Calculated properties

PBEsol on HSE06 geometries run on model 2 of an amorphous SiO2 film on amorphous InGaZnO4, O vacancy with 2 N in place of 2 O beside it (charge 0; 2.6 Å into the amorphous InGaZnO4 from the interface; nearest its centre are Ga at 1.0 Å, N at 1.1 Å and N at 2.0 Å) in a stack (remark: atoms' shifts narrowly missed their lab check; one small model of the interface; includes a wider rearrangement of the stack; atoms move off their sites) finished: initial-state contribution to the defect-induced Ga 2p binding-energy shift of an atom 1.0 Å from the defect's center = -0.16 eV, initial-state contribution to the defect-induced O 1s binding-energy shift of an atom 2.5 Å from the defect's center = 0.61 eV, initial-state contribution to the defect-induced Ga 2p binding-energy shift of an atom 2.5 Å from the defect's center = 0.01 eV, initial-state contribution to the defect-induced In 3d binding-energy shift of an atom 2.6 Å from the defect's center = -0.16 eV, initial-state contribution to the defect-induced Ga 2p binding-energy shift of an atom 2.7 Å from the defect's center = -0.25 eV, initial-state contribution to the defect-induced O 1s binding-energy shift of an atom 2.7 Å from the defect's center = -0.14 eV